Relaxed structures from a DFT study of interstitial O at the threading edge (a-type) dislocation in GaN (P63mc)

They can include metastable forms and reference structures, such as a clean host or a free molecule. Learned potentials proposed many of the starting structures, and made any amorphous part.

The defect in the perfect supercell (Ga336N336O, charge -2), relaxed in r2SCAN:
673
Lattice="17.5099 -19.2996 0 20.6935 19.2996 0 0 0 10.3674" pbc="T T T"
Ga 22.285 -9.191 -0.001
Ga 25.47 -9.189 0
Ga 14.326 -6.435 -0.001
Ga 17.51 -6.435 0
Ga 20.693 -6.435 0
Ga 23.878 -6.434 0.001
Ga 27.062 -6.433 0
Ga 12.734 -3.678 0
Ga 15.918 -3.678 0.001
Ga 19.102 -3.678 0.002
Ga 22.285 -3.678 0.002
Ga 25.47 -3.677 0.001
Ga 11.142 -0.921 -0.001
Ga 14.326 -0.921 0.002
Ga 17.51 -0.921 0.002
Ga 20.693 -0.921 0.003
Ga 23.877 -0.921 0.002
Ga 27.061 -0.921 0
Ga 9.558 1.837 -0.001
Ga 12.737 1.836 0.001
Ga 15.919 1.836 0.003
Ga 19.101 1.836 0.003
Ga 22.284 1.836 0.003
Ga 25.466 1.836 0.001
Ga 28.645 1.836 -0.001
Ga 3.26 1.881 0.033
Ga 34.944 1.88 0.032
Ga 7.963 4.596 0
Ga 11.144 4.594 0.001
Ga 14.326 4.593 0.002
Ga 17.51 4.593 0.003
Ga 20.693 4.593 0.003
Ga 23.877 4.593 0.002
Ga 27.06 4.593 0.001
Ga 30.241 4.596 -0.001
Ga 15.916 7.348 0.002
Ga 19.101 7.349 0.002
Ga 22.285 7.349 0.001
Ga 25.47 7.349 0.001
Ga 9.552 7.352 0.001
Ga 12.734 7.351 0.001
Ga 28.652 7.352 0
Ga 11.143 10.109 0
Ga 14.326 10.108 0
Ga 17.506 10.101 -0.001
Ga 20.693 10.103 0
Ga 23.881 10.102 -0.001
Ga 20.693 15.535 0.032
N 17.51 -17.456 1.916
N 15.907 -14.697 1.929
N 19.113 -14.697 1.929
N 14.322 -11.942 1.948
N 17.51 -11.943 1.944
N 20.698 -11.942 1.948
N 6.371 -3.679 1.944
N 31.832 -3.68 1.944
N 1.597 -0.924 1.916
N 4.788 -0.914 1.929
N 7.967 -0.919 1.948
N 30.236 -0.92 1.948
N 33.415 -0.915 1.929
N 36.605 -0.924 1.916
N 15.915 12.857 1.949
N 25.471 12.858 1.948
N 17.508 15.608 1.929
N 23.878 15.609 1.929
N 22.298 -14.692 1.951
N 11.137 -11.942 1.952
N 23.884 -11.941 1.953
N 9.549 -9.189 1.952
N 12.733 -9.188 1.952
N 15.918 -9.188 1.95
N 19.102 -9.187 1.951
N 22.287 -9.187 1.953
N 25.471 -9.188 1.954
N 7.96 -6.435 1.95
N 11.143 -6.433 1.952
N 14.327 -6.432 1.953
N 17.51 -6.432 1.953
N 20.694 -6.432 1.954
N 23.877 -6.432 1.954
N 27.06 -6.434 1.953
N 30.242 -6.436 1.951
N 9.554 -3.678 1.95
N 12.737 -3.677 1.953
N 15.919 -3.676 1.954
N 19.102 -3.676 1.955
N 22.285 -3.677 1.955
N 25.467 -3.677 1.954
N 28.649 -3.678 1.951
N 11.148 -0.92 1.953
N 14.329 -0.92 1.955
N 17.511 -0.92 1.956
N 20.693 -0.921 1.956
N 23.874 -0.921 1.955
N 27.056 -0.921 1.953
N 6.385 1.842 1.951
N 9.561 1.839 1.953
N 12.739 1.837 1.955
N 15.92 1.836 1.956
N 19.101 1.835 1.956
N 22.283 1.835 1.956
N 25.464 1.836 1.955
N 28.643 1.838 1.953
N 31.818 1.841 1.951
N 3.228 1.863 1.98
N 34.975 1.863 1.98
N 7.967 4.598 1.953
N 11.147 4.595 1.954
N 14.328 4.592 1.955
N 17.51 4.591 1.956
N 20.692 4.591 1.956
N 23.875 4.591 1.955
N 27.056 4.593 1.954
N 30.237 4.597 1.953
N 33.415 4.607 1.95
N 12.736 7.35 1.955
N 15.917 7.346 1.955
N 19.101 7.345 1.955
N 22.285 7.345 1.955
N 25.468 7.347 1.954
N 9.554 7.353 1.954
N 28.649 7.351 1.953
N 11.143 10.108 1.954
N 14.325 10.104 1.953
N 17.507 10.098 1.953
N 20.693 10.098 1.954
N 23.879 10.098 1.953
N 27.061 10.105 1.952
N 19.096 12.847 1.951
N 22.29 12.847 1.951
N 20.693 15.57 1.98
Ga 17.51 -15.629 2.545
Ga 3.18 -1.837 2.545
Ga 35.023 -1.838 2.545
Ga 1.598 0.922 2.534
Ga 36.605 0.921 2.534
Ga 20.693 17.453 2.534
Ga 14.322 -15.616 2.598
Ga 20.698 -15.616 2.598
Ga 12.732 -12.865 2.59
Ga 15.918 -12.874 2.579
Ga 19.101 -12.874 2.579
Ga 22.287 -12.865 2.591
Ga 11.141 -10.109 2.591
Ga 14.326 -10.112 2.588
Ga 17.51 -10.115 2.587
Ga 20.693 -10.112 2.589
Ga 23.878 -10.109 2.592
Ga 27.061 -10.11 2.592
Ga 9.549 -7.352 2.59
Ga 12.733 -7.353 2.591
Ga 15.918 -7.355 2.591
Ga 19.101 -7.355 2.591
Ga 22.286 -7.354 2.592
Ga 25.47 -7.353 2.592
Ga 28.654 -7.352 2.591
Ga 4.77 -4.593 2.579
Ga 7.955 -4.594 2.587
Ga 11.14 -4.596 2.591
Ga 14.325 -4.597 2.592
Ga 17.509 -4.598 2.593
Ga 20.693 -4.597 2.593
Ga 23.878 -4.596 2.593
Ga 27.063 -4.595 2.592
Ga 30.248 -4.594 2.588
Ga 6.361 -1.836 2.579
Ga 9.549 -1.839 2.589
Ga 12.734 -1.84 2.592
Ga 15.918 -1.84 2.594
Ga 19.102 -1.84 2.594
Ga 22.285 -1.84 2.594
Ga 25.469 -1.839 2.593
Ga 28.654 -1.839 2.589
Ga 31.842 -1.836 2.579
Ga 4.785 0.917 2.598
Ga 7.962 0.918 2.591
Ga 11.144 0.917 2.593
Ga 14.327 0.917 2.594
Ga 17.51 0.917 2.595
Ga 20.693 0.917 2.595
Ga 23.876 0.917 2.594
Ga 27.059 0.917 2.593
Ga 30.242 0.918 2.591
Ga 33.419 0.917 2.598
Ga 6.367 3.675 2.59
Ga 9.551 3.675 2.592
Ga 12.734 3.674 2.594
Ga 15.918 3.674 2.594
Ga 19.102 3.674 2.595
Ga 22.285 3.675 2.594
Ga 25.469 3.675 2.593
Ga 28.653 3.675 2.592
Ga 31.836 3.675 2.59
Ga 7.959 6.432 2.592
Ga 11.143 6.432 2.593
Ga 14.326 6.431 2.594
Ga 17.51 6.431 2.594
Ga 20.693 6.432 2.594
Ga 23.877 6.432 2.593
Ga 27.061 6.431 2.592
Ga 30.244 6.432 2.591
Ga 12.735 9.189 2.592
Ga 15.917 9.187 2.593
Ga 19.102 9.188 2.592
Ga 22.285 9.189 2.592
Ga 25.47 9.188 2.592
Ga 28.652 9.189 2.591
Ga 14.328 11.947 2.589
Ga 17.509 11.943 2.591
Ga 20.694 11.946 2.59
Ga 23.878 11.943 2.591
Ga 27.059 11.947 2.589
Ga 15.924 14.706 2.579
Ga 19.096 14.695 2.598
Ga 22.291 14.695 2.598
N 14.324 -15.617 4.546
N 17.51 -15.585 4.484
N 20.696 -15.617 4.547
N 12.731 -12.863 4.543
N 15.915 -12.854 4.532
N 19.105 -12.854 4.532
N 22.289 -12.862 4.543
N 11.142 -10.108 4.544
N 14.325 -10.104 4.541
N 17.51 -10.103 4.54
N 20.696 -10.103 4.542
N 23.879 -10.107 4.545
N 27.061 -10.11 4.546
N 9.553 -7.354 4.543
N 12.735 -7.35 4.544
N 25.468 -7.352 4.546
N 28.65 -7.355 4.545
N 15.918 -7.349 4.544
N 19.102 -7.349 4.544
N 22.286 -7.35 4.545
N 4.785 -4.606 4.532
N 7.965 -4.599 4.54
N 11.146 -4.596 4.544
N 14.328 -4.595 4.545
N 17.511 -4.594 4.546
N 20.693 -4.595 4.546
N 23.876 -4.595 4.546
N 27.057 -4.597 4.545
N 30.238 -4.6 4.54
N 3.217 -1.859 4.484
N 34.986 -1.859 4.485
N 6.38 -1.843 4.532
N 9.558 -1.84 4.542
N 12.739 -1.839 4.545
N 15.92 -1.839 4.547
N 19.102 -1.839 4.547
N 22.284 -1.839 4.547
N 25.465 -1.839 4.546
N 28.645 -1.841 4.542
N 31.823 -1.843 4.532
N 1.597 0.921 4.484
N 4.783 0.916 4.547
N 7.965 0.919 4.544
N 11.147 0.918 4.546
N 14.329 0.917 4.547
N 17.511 0.917 4.548
N 20.692 0.917 4.548
N 23.874 0.917 4.547
N 27.056 0.917 4.546
N 30.238 0.918 4.543
N 33.42 0.915 4.547
N 36.606 0.921 4.484
N 6.371 3.677 4.543
N 9.554 3.676 4.545
N 12.736 3.674 4.547
N 15.919 3.673 4.548
N 19.101 3.673 4.548
N 22.284 3.673 4.548
N 25.467 3.674 4.547
N 28.649 3.675 4.545
N 31.833 3.676 4.543
N 7.961 6.434 4.545
N 11.144 6.431 4.546
N 14.326 6.43 4.547
N 17.509 6.429 4.547
N 20.693 6.429 4.547
N 23.876 6.429 4.547
N 27.06 6.43 4.546
N 30.242 6.432 4.544
N 12.733 9.186 4.545
N 15.916 9.184 4.546
N 19.101 9.185 4.546
N 22.285 9.185 4.545
N 25.47 9.185 4.545
N 28.653 9.187 4.544
N 14.322 11.94 4.542
N 17.507 11.94 4.544
N 20.693 11.941 4.543
N 23.879 11.94 4.543
N 27.065 11.941 4.542
N 15.908 14.693 4.532
N 19.096 14.697 4.547
N 22.291 14.697 4.547
N 20.693 17.454 4.484
Ga 17.51 -17.444 5.115
Ga 1.608 -0.93 5.115
Ga 36.596 -0.93 5.115
Ga 15.924 -14.706 5.171
Ga 19.095 -14.706 5.171
Ga 22.279 -14.71 5.186
Ga 17.51 -11.951 5.174
Ga 11.144 -11.95 5.183
Ga 14.327 -11.949 5.178
Ga 20.692 -11.949 5.179
Ga 23.875 -11.95 5.183
Ga 9.551 -9.191 5.183
Ga 12.734 -9.191 5.182
Ga 15.918 -9.193 5.181
Ga 19.102 -9.193 5.181
Ga 22.285 -9.191 5.183
Ga 25.469 -9.192 5.184
Ga 7.958 -6.434 5.181
Ga 11.142 -6.434 5.182
Ga 14.326 -6.435 5.183
Ga 17.51 -6.435 5.183
Ga 20.694 -6.435 5.184
Ga 23.877 -6.434 5.184
Ga 27.061 -6.434 5.184
Ga 30.245 -6.434 5.181
Ga 6.365 -3.676 5.174
Ga 9.549 -3.677 5.181
Ga 12.734 -3.678 5.184
Ga 15.918 -3.678 5.185
Ga 19.102 -3.678 5.185
Ga 22.285 -3.678 5.185
Ga 25.469 -3.677 5.184
Ga 28.654 -3.677 5.181
Ga 31.838 -3.677 5.175
Ga 4.772 -0.925 5.171
Ga 7.957 -0.921 5.179
Ga 11.142 -0.921 5.183
Ga 14.326 -0.921 5.185
Ga 17.51 -0.921 5.186
Ga 20.693 -0.921 5.186
Ga 23.877 -0.92 5.185
Ga 27.061 -0.921 5.183
Ga 30.246 -0.921 5.179
Ga 33.431 -0.926 5.171
Ga 3.16 1.823 5.185
Ga 6.36 1.834 5.186
Ga 9.548 1.836 5.184
Ga 12.734 1.836 5.185
Ga 15.918 1.836 5.186
Ga 19.102 1.837 5.186
Ga 22.285 1.837 5.186
Ga 25.469 1.837 5.185
Ga 28.655 1.836 5.184
Ga 31.843 1.834 5.186
Ga 35.043 1.823 5.185
Ga 7.955 4.591 5.184
Ga 11.141 4.593 5.185
Ga 14.325 4.593 5.186
Ga 17.51 4.594 5.186
Ga 20.694 4.594 5.186
Ga 23.878 4.594 5.186
Ga 27.062 4.593 5.185
Ga 30.249 4.591 5.183
Ga 33.434 4.59 5.185
Ga 9.549 7.35 5.184
Ga 28.654 7.35 5.184
Ga 12.733 7.35 5.185
Ga 15.918 7.351 5.185
Ga 19.102 7.352 5.185
Ga 22.285 7.352 5.185
Ga 25.469 7.351 5.185
Ga 11.142 10.108 5.184
Ga 14.326 10.108 5.183
Ga 17.51 10.11 5.184
Ga 20.694 10.113 5.184
Ga 23.877 10.11 5.184
Ga 27.061 10.108 5.183
Ga 15.918 12.866 5.179
Ga 19.102 12.872 5.186
Ga 22.285 12.872 5.186
Ga 25.469 12.866 5.179
Ga 17.507 15.627 5.171
Ga 20.694 15.649 5.185
Ga 23.88 15.628 5.171
N 17.51 -17.331 7.002
N 1.706 -0.987 7.002
N 36.497 -0.987 7.002
N 15.9 -14.67 7.121
N 19.119 -14.67 7.121
N 22.291 -14.701 7.135
N 11.139 -11.945 7.135
N 14.318 -11.933 7.131
N 17.51 -11.936 7.128
N 20.702 -11.933 7.131
N 23.882 -11.944 7.136
N 9.55 -9.191 7.136
N 12.732 -9.185 7.135
N 15.917 -9.185 7.134
N 19.103 -9.184 7.134
N 22.289 -9.184 7.136
N 25.471 -9.189 7.137
N 7.962 -6.438 7.134
N 11.144 -6.433 7.136
N 14.327 -6.431 7.136
N 17.51 -6.431 7.137
N 20.694 -6.431 7.137
N 23.878 -6.432 7.138
N 27.059 -6.435 7.137
N 30.24 -6.439 7.135
N 6.377 -3.683 7.128
N 9.557 -3.678 7.134
N 12.738 -3.676 7.137
N 15.92 -3.676 7.138
N 19.102 -3.676 7.139
N 22.284 -3.676 7.139
N 25.466 -3.677 7.138
N 28.646 -3.679 7.135
N 31.825 -3.684 7.128
N 4.815 -0.922 7.121
N 7.976 -0.92 7.131
N 11.151 -0.92 7.136
N 14.33 -0.92 7.138
N 17.511 -0.92 7.139
N 20.692 -0.92 7.139
N 23.873 -0.92 7.139
N 27.053 -0.92 7.136
N 30.227 -0.921 7.131
N 33.388 -0.923 7.121
N 3.17 1.829 7.131
N 6.374 1.84 7.135
N 9.557 1.838 7.136
N 12.739 1.837 7.138
N 15.92 1.836 7.139
N 19.102 1.836 7.14
N 22.283 1.836 7.139
N 25.465 1.836 7.138
N 28.646 1.837 7.136
N 31.829 1.839 7.135
N 35.034 1.829 7.131
N 7.964 4.597 7.137
N 11.146 4.594 7.138
N 14.328 4.592 7.139
N 17.51 4.591 7.139
N 20.692 4.591 7.139
N 23.875 4.592 7.139
N 27.057 4.593 7.138
N 30.24 4.595 7.136
N 33.422 4.598 7.135
N 12.735 7.348 7.138
N 15.918 7.347 7.138
N 19.101 7.346 7.138
N 22.285 7.346 7.138
N 25.468 7.347 7.137
N 28.651 7.35 7.137
N 9.553 7.352 7.138
N 11.142 10.107 7.137
N 14.323 10.101 7.136
N 17.508 10.101 7.136
N 20.693 10.101 7.137
N 23.878 10.101 7.136
N 27.063 10.102 7.136
N 15.909 12.85 7.132
N 19.1 12.858 7.135
N 22.286 12.858 7.135
N 25.477 12.85 7.131
N 17.488 15.589 7.121
N 20.693 15.638 7.131
N 23.899 15.589 7.121
Ga 17.51 -15.599 7.732
Ga 3.205 -1.852 7.733
Ga 34.998 -1.852 7.733
Ga 14.337 -15.646 7.763
Ga 20.683 -15.646 7.764
Ga 12.736 -12.871 7.771
Ga 15.913 -12.86 7.767
Ga 19.107 -12.86 7.768
Ga 22.284 -12.871 7.771
Ga 11.142 -10.111 7.774
Ga 14.324 -10.107 7.773
Ga 17.51 -10.11 7.771
Ga 20.696 -10.108 7.773
Ga 23.877 -10.111 7.775
Ga 27.061 -10.111 7.776
Ga 9.55 -7.353 7.774
Ga 12.733 -7.352 7.775
Ga 15.918 -7.353 7.775
Ga 19.102 -7.353 7.775
Ga 22.286 -7.352 7.776
Ga 25.469 -7.353 7.776
Ga 28.653 -7.354 7.775
Ga 4.779 -4.605 7.768
Ga 7.959 -4.596 7.771
Ga 11.142 -4.596 7.775
Ga 14.326 -4.596 7.776
Ga 17.51 -4.597 7.777
Ga 20.694 -4.597 7.777
Ga 23.877 -4.596 7.777
Ga 27.061 -4.596 7.775
Ga 30.244 -4.597 7.771
Ga 6.376 -1.839 7.768
Ga 9.554 -1.839 7.774
Ga 12.735 -1.839 7.776
Ga 15.918 -1.84 7.777
Ga 19.102 -1.84 7.778
Ga 22.285 -1.839 7.778
Ga 25.468 -1.839 7.777
Ga 28.649 -1.839 7.774
Ga 31.827 -1.839 7.768
Ga 1.495 0.862 7.793
Ga 4.752 0.919 7.764
Ga 7.955 0.918 7.771
Ga 11.142 0.918 7.775
Ga 14.326 0.917 7.777
Ga 17.51 0.917 7.778
Ga 20.693 0.918 7.778
Ga 23.877 0.918 7.777
Ga 27.061 0.918 7.775
Ga 30.248 0.918 7.771
Ga 33.452 0.919 7.764
Ga 36.71 0.861 7.793
Ga 6.363 3.672 7.774
Ga 9.549 3.674 7.775
Ga 12.734 3.674 7.777
Ga 15.918 3.674 7.778
Ga 19.102 3.675 7.778
Ga 22.285 3.675 7.778
Ga 25.469 3.675 7.777
Ga 28.654 3.674 7.775
Ga 31.841 3.672 7.774
Ga 7.958 6.431 7.775
Ga 11.142 6.431 7.776
Ga 14.326 6.431 7.777
Ga 17.51 6.432 7.777
Ga 20.694 6.432 7.777
Ga 23.877 6.432 7.777
Ga 27.061 6.431 7.776
Ga 30.246 6.43 7.774
Ga 12.734 9.187 7.776
Ga 15.918 9.188 7.775
Ga 19.102 9.19 7.776
Ga 22.285 9.19 7.775
Ga 25.469 9.189 7.775
Ga 28.653 9.187 7.775
Ga 14.325 11.942 7.774
Ga 17.512 11.949 7.771
Ga 23.875 11.949 7.771
Ga 27.062 11.943 7.773
Ga 20.694 11.951 7.774
Ga 15.914 14.695 7.768
Ga 19.114 14.723 7.764
Ga 22.272 14.723 7.764
Ga 20.694 17.574 7.793
O 0.001 -0.001 8.55
N 14.295 -15.589 9.717
N 17.51 -15.622 9.695
N 20.725 -15.588 9.718
N 15.915 -12.858 9.72
N 19.105 -12.858 9.72
N 12.724 -12.848 9.723
N 22.296 -12.847 9.724
N 11.14 -10.103 9.727
N 14.325 -10.103 9.726
N 17.51 -10.104 9.725
N 20.695 -10.103 9.727
N 23.881 -10.101 9.728
N 27.062 -10.109 9.729
N 9.552 -7.352 9.727
N 25.469 -7.35 9.729
N 28.65 -7.354 9.728
N 12.735 -7.35 9.728
N 15.919 -7.349 9.728
N 19.102 -7.349 9.728
N 22.286 -7.349 9.729
N 4.781 -4.603 9.72
N 7.963 -4.598 9.724
N 11.146 -4.596 9.728
N 14.328 -4.595 9.729
N 17.511 -4.594 9.73
N 20.693 -4.595 9.73
N 23.876 -4.595 9.73
N 27.058 -4.596 9.728
N 30.239 -4.599 9.725
N 3.185 -1.84 9.695
N 6.376 -1.841 9.72
N 9.558 -1.84 9.727
N 12.739 -1.84 9.729
N 15.92 -1.839 9.731
N 19.102 -1.839 9.731
N 22.283 -1.839 9.731
N 25.465 -1.84 9.73
N 28.645 -1.841 9.727
N 31.827 -1.842 9.721
N 35.017 -1.841 9.695
N 4.823 0.927 9.718
N 7.982 0.918 9.724
N 11.153 0.917 9.728
N 14.331 0.917 9.73
N 17.511 0.917 9.731
N 20.692 0.917 9.731
N 23.872 0.917 9.73
N 27.05 0.916 9.728
N 30.221 0.916 9.724
N 33.38 0.926 9.718
N 6.382 3.683 9.728
N 9.559 3.677 9.729
N 12.738 3.674 9.73
N 15.919 3.673 9.731
N 19.101 3.672 9.731
N 22.283 3.672 9.731
N 25.465 3.673 9.73
N 28.645 3.675 9.728
N 31.822 3.682 9.728
N 7.965 6.438 9.729
N 11.145 6.432 9.73
N 14.325 6.428 9.73
N 17.509 6.427 9.731
N 20.693 6.427 9.73
N 23.876 6.428 9.73
N 27.059 6.43 9.729
N 30.239 6.436 9.728
N 12.733 9.187 9.729
N 15.913 9.18 9.729
N 19.099 9.18 9.729
N 22.286 9.18 9.729
N 25.473 9.181 9.728
N 28.653 9.189 9.728
N 14.321 11.941 9.727
N 17.498 11.926 9.724
N 20.693 11.929 9.728
N 23.888 11.927 9.724
N 27.065 11.942 9.726
N 15.912 14.696 9.721
N 19.085 14.657 9.718
N 22.3 14.658 9.718
N 1.736 1.001 9.821
N 36.468 1 9.821
N 20.693 17.295 9.821
Ga 17.51 -17.518 10.296
Ga 15.918 -14.722 10.341
Ga 19.102 -14.722 10.341
Ga 1.545 -0.892 10.296
Ga 4.761 -0.912 10.341
Ga 33.442 -0.912 10.341
Ga 36.658 -0.893 10.297
Ga 17.524 15.63 10.341
Ga 23.863 15.63 10.341
Ga 22.296 -14.688 10.362
Ga 14.327 -11.95 10.362
Ga 17.51 -11.954 10.358
Ga 20.692 -11.95 10.362
Ga 11.139 -11.942 10.365
Ga 23.881 -11.942 10.366
Ga 9.549 -9.188 10.366
Ga 12.734 -9.191 10.366
Ga 15.918 -9.193 10.364
Ga 19.101 -9.193 10.364
Ga 7.957 -6.432 10.364
Ga 11.142 -6.434 10.366
Ga 30.246 -6.433 10.365
Ga 6.361 -3.674 10.358
Ga 9.549 -3.677 10.364
Ga 28.655 -3.677 10.365
Ga 31.841 -3.675 10.358
Ga 7.956 -0.92 10.362
Ga 30.247 -0.921 10.362
Ga 6.387 1.837 10.363
Ga 31.816 1.837 10.362
Ga 33.418 4.611 10.362
Ga 27.06 10.109 10.366
Ga 19.092 12.847 10.363
Ga 22.295 12.848 10.363
Ga 15.919 12.867 10.362
Ga 25.467 12.867 10.362
